Computed values

Within PBE0-D3(BJ), the gas-phase reaction TeMe(CF3) → TeMe + CF3 is found to have a reactant Te-C distance to the leaving group of 2.167 angstrom, a total WMBO to the leaving ligand of 0.91, a relaxed force constant (1/compliance constant) of the scissile bond of 212 N/m, a Q_Bader(L), L = leaving ligand, reactant geometry of -0.35 e and an unrelaxed electronic dissociation energy of 254 kJ/mol. V on Ga's site in ZnInGaO4 (space group R3m) (ordered model, charge +2, no free-carrier scattering, 1e20 defects/cm³, 300 K, relaxation-time approximation) was studied in r²SCAN + T-matrix and Boltzmann transport (remark: this method missed its lab check on dopants that give free carriers; the defect's scattering is probably a little low; the real, disordered material conducts heat much less well), where its phonon frequency at 50% cumulative lattice thermal conductivity equals 1.6 THz and its phonon MFP at 50% thermal conductivity accumulation equals 220 nm.